Calculated properties

[HISS] hydrogen interstitial defect in amorphous In-Al-Zn oxide of metal composition In:Al:Zn = 3:1:2, averaged over sites (remark: a learned potential made the glass; leaves out levels buried in the valence band, so may be too shallow): occupied KS level of H measured from the conduction-band minimum, q = -1 = -2.71 eV
[HISS] H interstitial in an amorphous In-W mixed oxide (In:W = 5:1 by moles of metal), averaged over sites (remark: a learned potential made the glass; leaves out levels buried in the valence band, so may be too shallow): occupied KS level of H measured from the conduction-band minimum, q = -1 = -3.28 eV
[HSE06 hybrid DFT] H interstitial in an amorphous In-Sc mixed oxide (In:Sc = 5:1 by moles of metal), mean over 6 sampled sites with 2 In nearby (remark: a learned potential made the glass; probably too shallow; leaves out levels buried in the valence band): occupied KS level of H measured from the conduction-band minimum, q = -1 = -2.05 eV
[HSE06 (relaxed in HSE06)] H interstitial in an amorphous In-Y mixed oxide (In:Y = 5:1 by moles of metal), averaged over sites (remark: a learned potential made the glass; probably too shallow; leaves out levels buried in the valence band, so may be too shallow): occupied KS level of H measured from the conduction-band minimum, q = -1 = -1.96 eV
[DD-PBE0] interstitial H in amorphous In-Sn oxide (In:Sn = 5:1), mean over sites (remark: a learned potential made the glass; leaves out levels buried in the valence band, so may be too shallow): occupied KS level of H measured from the conduction-band minimum, q = -1 = -2.07 eV